Calculations on a two-dimensional crystal of SnSSe with MACE-MPA-0 (machine-learned potential) yield an E<sub>f</sub> of -0.36 eV per atom.